Calculated properties

Q: What does HSE06 give for MgZnTe2 (I-42d) (+1% biaxial strain in the (110) plane, other dimensions held) (remark: without LO-TO splitting)?
A: The highest zone-center phonon frequency is 253 cm⁻¹.

Q: What does PBEsol give for cubic SrZrF$_{6}$ (Fm$\bar{3}$m) (remark: without LO-TO splitting)?
A: The highest zone-center phonon frequency is 611 cm⁻¹.

Q: What does PET-OMAD-S (machine-learned potential) give for monoclinic GePtS$_{3}$Se (C2/m) (remark: without LO-TO splitting)?
A: The highest zone-center phonon frequency is 338 cm⁻¹.

Task: estimate the PET-OMAD-S (machine-learned potential) result for rhombohedral ordered Mg$_{0.4}$Hg$_{0.6}$S$_{0.8}$Se$_{0.2}$ (R3m) (remark: without LO-TO splitting).
Answer: highest zone-center phonon frequency 352 cm⁻¹

Q: What does PBEsol give for Ba3SrNb2O9 (P-3m1) (-2.4% biaxial strain in the (0001) plane) (remark: without LO-TO splitting)?
A: The highest zone-center phonon frequency is 831 cm⁻¹.

Task: estimate the rVV10 result for ScInS3 (P21/m) (+0.75% uniaxial strain along [010]) (remark: without LO-TO splitting).
Answer: highest zone-center phonon frequency 355 cm⁻¹

Task: estimate the PET-OMAD-S (machine-learned potential) result for tetragonal Hf$_{3}$SiO$_{8}$ (I$\bar{4}$2m) (remark: without LO-TO splitting).
Answer: highest zone-center phonon frequency 830 cm⁻¹

Task: estimate the r2SCAN result for hexagonal NiGaO$_{3}$ (P6$_{3}$/mmc) (biaxial ε$_{∥}$ = -1%, (11$\bar{2}$0) plane) (remark: without LO-TO splitting).
Answer: highest zone-center phonon frequency 734 cm⁻¹